Simulation summary

compound  symmetry  system  functional  paramagnetic DMFT band gap [eV]  DMFT mass enhancement  Sommerfeld constant per formula unit calculated within DMFT [mJ/(mol K²)]  long-lived local magnetic moment (DMFT) [μB]  DMFT local moment μ_loc (instantaneous) [μB]
Hf3TiC4  Cmmm  double counting: fixed, bands: r2scan, kelvin: 600  r²SCAN+DMFT at 600 K with a fixed double counting, paramagnetic  0.0  1.01  2.4  0.00  1.454